{"formula": "rhombohedral Mo3Nb3Pt2 intermetallic", "sg": "R32", "xc": "TM", "ΔEf [eV per atom]": -0.3}
{"formula": "cubic TiNb3 intermetallic", "sg": "Fm-3m", "xc": "PET-OMAD-S (machine-learned potential)", "ΔEf [eV per atom]": 0.0}
{"formula": "monoclinic CGe3Si3Sn", "sg": "Cm", "xc": "r²SCAN", "ΔEf [eV per atom]": 0.3}
{"formula": "orthorhombic cesium thallium chloride (Cs2TlCl3)", "sg": "Immm", "xc": "LDA", "ΔEf [eV per atom]": -1.8}
{"formula": "trigonal ordered Zr0.5Hf1.5AlC", "sg": "P3m1", "xc": "HSE06", "remark": "doubtful: it includes the strain energy of another functional's geometry", "ΔEf [eV per atom]": -0.8}
{"formula": "trigonal tantalum molybdenum vanadium carbide (Ta2Mo3VC3)", "sg": "P3m1", "xc": "LDA", "ΔEf [eV per atom]": -0.4}
{"formula": "monoclinic PdSeTe", "sg": "P2_1/m", "xc": "PBEsol", "ΔEf [eV per atom]": -0.3}
{"formula": "cubic ScZrRuRh intermetallic", "sg": "F-43m", "xc": "MACE-MPA-0 (machine-learned potential)", "ΔEf [eV per atom]": -0.8}
{"formula": "SrAl2O4", "sg": "Pnma", "observed": "SrAl2O4 (P21): formation enthalpy = -554.98 kcal/mol (298 K)", "xc": "MACE-MPA-0 (machine-learned potential)", "ΔEf [eV per atom]": -3.0}
{"formula": "K2NaLiSSe", "sg": "Pmm2", "xc": "vdW-DF-C09", "ΔEf [eV per atom]": -1.3}
{"formula": "orthorhombic GeOPb3", "sg": "Imma", "xc": "MACE-MPA-0 (machine-learned potential)", "ΔEf [eV per atom]": -0.3}
{"formula": "orthorhombic barium zinc aluminum germanide (BaZn2AlGe)", "sg": "Imm2", "xc": "PET-MAD-S 1.6 (machine-learned potential)", "ΔEf [eV per atom]": -0.4}
{"formula": "Cd6S3Se2Te", "sg": "C2/m", "xc": "PBEsol", "ΔEf [eV per atom]": -0.5}
{"formula": "K2Na2MgZn3P4", "sg": "Fmm2", "xc": "r²SCAN", "ΔEf [eV per atom]": -0.6}
{"formula": "tetragonal W5TiAl2 intermetallic", "sg": "P-4m2", "xc": "WC", "remark": "doubtful: it includes the strain energy of another functional's geometry", "ΔEf [eV per atom]": -0.1}
{"formula": "orthorhombic ruthenium boride (RuB)", "sg": "Immm", "xc": "r2SCAN+rVV10", "remark": "doubtful: it includes the strain energy of another functional's geometry", "ΔEf [eV per atom]": -0.4}
{"formula": "tetragonal Pt2CuAl intermetallic", "sg": "P4/mmm", "xc": "MACE-MPA-0 (machine-learned potential)", "ΔEf [eV per atom]": -0.7}
{"formula": "hexagonal radium palladium oxide (RaPdO3)", "sg": "P6_3mc", "xc": "PBEsol", "ΔEf [eV per atom]": -1.5}
{"formula": "tetragonal MgLaZnIn2 intermetallic", "sg": "I4mm", "xc": "PBEsol", "ΔEf [eV per atom]": -0.3}
{"formula": "monoclinic ordered ZrPtSTe2.5Se0.5", "sg": "Cm", "xc": "HSE06+D3(BJ)", "remark": "doubtful: it includes the strain energy of another functional's geometry", "ΔEf [eV per atom]": -0.8}
{"formula": "Rb2MnCl4", "sg": "I4/mmm", "xc": "HSE06", "ΔEf [eV per atom]": -1.9}
{"formula": "tetragonal Zr5Li intermetallic", "sg": "P4/mmm", "xc": "HSE06", "ΔEf [eV per atom]": 0.1}
{"formula": "orthorhombic aluminum vanadium oxide (AlVO4)", "sg": "Cmcm", "xc": "WC", "remark": "doubtful: it includes the strain energy of another functional's geometry", "ΔEf [eV per atom]": -2.7}
{"formula": "Hf4AsGaN2", "sg": "P-6m2", "xc": "r²SCAN", "ΔEf [eV per atom]": -1.3}